Crystal, Space group, Case, Theory, Energy relative to the unstrained cell [meV/atom], "Uniaxial stress, positive in tension [GPa]"
wurtzite InN, #186, +1.5% uniaxial strain along [0001], GFN1-xTB (tight binding), 1.220, 1.514